{"compound": "LuAgSSe", "space_group": "R-3m", "system": "(11-20) in-plane biaxial strain of -3%", "method": "HISS", "theoretical band gap [eV]": 2.68}
{"compound": "Cd4Co intermetallic", "space_group": "I4/m", "method": "PBEsol", "formation energy [eV/atom]": 0.15}
{"compound": "hafnium tantalum niobium carbide (HfTaNb2C4)", "space_group": "Cmmm", "method": "SevenNet-l3i5 (machine-learned potential)", "bulk modulus [GPa]": 293}
{"compound": "GaIn6P2As5", "space_group": "R3m", "method": "HISS", "theoretical band gap [eV]": 0.85}
{"compound": "InSbO3", "space_group": "R3m", "method": "r2SCAN", "remark": "doubtful", "hole mass (harmonic mean over directions) [m_e]": 1.939}
{"compound": "Heusler MnRh2Al", "method": "PBEsol", "density of states within about 0.2 eV of the Fermi level [states/eV per atom]": 0.577, "mean Fermi velocity [10⁵ m/s]": 2.027, "spin polarisation near the Fermi level [%]": 87.84, "largest spin moment on one atom [μB]": 3.378}
{"compound": "BaMn2Pb2 intermetallic", "space_group": "Fmmm", "method": "r2SCAN", "volume [Å³/atom]": 28.8}
{"compound": "CsVTe2", "space_group": "C2/c", "method": "vdW-DF-cx", "remark": "doubtful: it includes the strain energy of another functional's geometry", "formation energy [eV/atom]": -0.55}
{"compound": "GaAlBP3", "space_group": "P3m1", "method": "rSCAN", "hole mass (harmonic mean over directions) [m_e]": 0.276}
{"compound": "TaRu3Co2", "space_group": "P-6m2", "method": "r2SCAN", "net magnetic moment [μB/atom]": 0.69}
{"compound": "GeSi5", "space_group": "P3m1", "method": "PBEsol", "bulk modulus [GPa]": 90}
{"compound": "tantalum tungsten molybdenum sulfide (TaWMo2S8)", "space_group": "P3m1", "method": "rVV10", "density of states within about 0.4 eV of the Fermi level [states/eV per atom]": 0.192, "shear modulus (Hill average) [GPa]": 33.34, "Young's modulus (Hill average) [GPa]": 83.89, "elastic constant C11 [GPa]": 203.4, "elastic constant C12 [GPa]": 58.31, "elastic constant C13 [GPa]": 12.14}
{"compound": "BaLaCu2As2", "space_group": "P-3m1", "method": "PBEsol", "remark": "without LO-TO splitting", "highest zone-center phonon frequency [cm-1]": 220}
{"compound": "Ta3W2Ti intermetallic", "space_group": "Cmm2", "method": "PBEsol", "bulk modulus [GPa]": 214}
{"compound": "MgIn2GeN4", "space_group": "Pm", "method": "mBEEF", "volume [Å³/atom]": 13.8}
{"compound": "ruthenium rhodium phosphide (RuRhP)", "space_group": "F-43m", "method": "r2SCAN", "density of states within about 0.2 eV of the Fermi level [states/eV per atom]": 0.929, "mean Fermi velocity [10⁵ m/s]": 4.816, "Drude plasma energy (mean over directions) [eV]": 7.465, "resistivity times mean free path, ρλ (mean over directions) [10⁻¹⁶ Ω m²]": 5.756}